First-principles data

OFR2 run on Sc3ZnO (Pm-3m), neutral Ar interstitial, 40-atom cell finished: DOS near E_F (about ±0.4 eV) = 0.525 states/eV per atom